Computed values

Li2PbGeSe4 (I-42m) by MS0 → formation energy from the elements -0.77 eV atom⁻¹
CaF2 (Fm-3m) by r²SCAN → formation energy from the elements -4.26 eV atom⁻¹ [lab value: formation enthalpy = -1228 kJ/mol (fluorite, 298.15 K)]
NaInS (Cmcm) by PET-MAD-S 1.6 (machine-learned potential) → formation energy from the elements -0.94 eV atom⁻¹
ScGa4AlN6 (P3m1) by r²SCAN → formation energy from the elements -0.96 eV atom⁻¹
CdPb3S3Se (R3m) by HSE06 → formation energy from the elements -0.48 eV atom⁻¹
ScAlSn (Cmcm) by r²SCAN-L → formation energy from the elements -0.39 eV atom⁻¹
CuAgZnGeS4 (I-4) by HSE06 → formation energy from the elements -0.52 eV atom⁻¹
Ga2AlP3 (C2221) by PBEsol → formation energy from the elements -0.46 eV atom⁻¹
Ta2V2CN (Pm) by PBEsol → formation energy from the elements -0.78 eV atom⁻¹
Ru2Al (P-3m1) by SevenNet-l3i5 (machine-learned potential) (remark: not the ground state) → formation energy from the elements -0.33 eV atom⁻¹
SiGeN2 (Pmn21) by PET-OMat-S (machine-learned potential) → formation energy from the elements -0.46 eV atom⁻¹
Ru3CuSi2 (P4/mmm) by PBEsol → formation energy from the elements -0.39 eV atom⁻¹
Zr2TiNi (P4/mmm) by HSE06 (remark: doubtful: it includes the strain energy of another functional's geometry) → formation energy from the elements -0.13 eV atom⁻¹
Cd2SnSiBi4 (I-4) by HSE06 → formation energy from the elements 0.11 eV atom⁻¹
In4Al2N5As (P3m1) by PBEsol → formation energy from the elements -0.24 eV atom⁻¹
Cs2NaAlBr3F3 (Fmm2) by PBEsol → formation energy from the elements -2.37 eV atom⁻¹
Al4BP5 (I-4m2) by PBEsol → formation energy from the elements -0.40 eV atom⁻¹
Al2InGaPSb3 (Amm2) by SCAN+rVV10 → formation energy from the elements -0.16 eV atom⁻¹
CsLiMgO2 (C2/m) by BEEF-vdW → formation energy from the elements -1.99 eV atom⁻¹
Ba2ZnAsP (Ima2) by r²SCAN → formation energy from the elements -1.13 eV atom⁻¹
Cu2Sc2SeSTe2 (C2) by r²SCAN+D3(BJ)-ATM → formation energy from the elements -1.07 eV atom⁻¹
SrSnSe2 (Cm) by HSE06 → formation energy from the elements -1.34 eV atom⁻¹
Li2CdSiSe4 (I-4) by LDA → formation energy from the elements -0.80 eV atom⁻¹
Ga2AlP2As (I-4m2) by PBEsol → formation energy from the elements -0.42 eV atom⁻¹